Computed values

1. C₄H₈Cl₄O₂Re (No. 15): r²SCAN+rVV10 Vzz at the Re nucleus 17.0 ×10²¹ V/m², rhenium electric field gradient (EFG) asymmetry parameter 0.07, magnitude of the Re quadrupole coupling constant 799 MHz, highest ν_NQR(Re) 239 MHz
2. La₆Pt₂In (No. 12): r2SCAN Vzz at the In nucleus -2.48 ×10²¹ V/m², indium electric field gradient (EFG) asymmetry parameter 0.20, magnitude of the In quadrupole coupling constant 46.4 MHz, highest ν_NQR(In) 7.70 MHz
3. Ca₄GeN₄ (No. 2): r2SCAN Vzz at the Ge nucleus -2.90 ×10²¹ V/m², germanium electric field gradient (EFG) asymmetry parameter 0.58, magnitude of the Ge quadrupole coupling constant 13.7 MHz, highest ν_NQR(Ge) 2.22 MHz
4. Ti₃Nb₂B₆ (No. 65): r2SCAN Vzz at the Nb nucleus -4.35 ×10²¹ V/m², niobium electric field gradient (EFG) asymmetry parameter 0.68, magnitude of the Nb quadrupole coupling constant 33.6 MHz, highest ν_NQR(Nb) 5.39 MHz
5. Y₄GeSiC (No. 63): r2SCAN Vzz at the Ge nucleus -6.77 ×10²¹ V/m², germanium electric field gradient (EFG) asymmetry parameter 0.00, magnitude of the Ge quadrupole coupling constant 32.1 MHz, highest ν_NQR(Ge) 5.35 MHz, Vzz at the Si nucleus -2.65 ×10²¹ V/m², silicon electric field gradient (EFG) asymmetry parameter 0.00
6. Ba₃Ag₂Zn₂Sb₄ (No. 164): r²SCAN+rVV10 Vzz at the Ag nucleus 18.8 ×10²¹ V/m², silver electric field gradient (EFG) asymmetry parameter 0.00, Vzz at the Zn nucleus -0.97 ×10²¹ V/m², zinc electric field gradient (EFG) asymmetry parameter 0.00, magnitude of the Zn quadrupole coupling constant 2.86 MHz, highest ν_NQR(Zn) 0.857 MHz
7. V₂Cu₃Sb₄ (No. 194): r2SCAN Vzz at the Cu nucleus -2.51 ×10²¹ V/m², copper electric field gradient (EFG) asymmetry parameter 0.30, magnitude of the Cu quadrupole coupling constant 13.3 MHz, highest ν_NQR(Cu) 6.76 MHz
8. Ba5AlMo2O11 (Pnma): r²SCAN+U Vzz at the Al nucleus -1.52 ×10²¹ V/m², aluminum electric field gradient (EFG) asymmetry parameter 0.54, magnitude of the Al quadrupole coupling constant 5.39 MHz, highest ν_NQR(Al) 1.54 MHz